Calculated properties

## short-circuited Ru(0001)/Hf0.5Zr0.5O2(111)/Ru(0001) capacitor with a polar Pca2_1 film, 6 cation planes thick, ordered alloy, hcp Ru strained to fit the film, abrupt single-domain model, polarization counted from cubic fluorite, with Al in place of all the outermost cations and 1/2 O removed for each outermost cation at its top interface, polarized away from the top interface, planes counted from the interface that the polarization points away from
r2SCAN+rVV10 results
remark: not checked against measurements
density of states at the Fermi level in cation plane 1: 0.0088 per eV per cation
density of states at the Fermi level in cation plane 2: 0.0027 per eV per cation
density of states at the Fermi level in cation plane 3: 0.00016 per eV per cation
density of states at the Fermi level in cation plane 4: 0.00033 per eV per cation
density of states at the Fermi level in cation plane 5: 0.0061 per eV per cation
density of states at the Fermi level in cation plane 6: 0.12 per eV per cation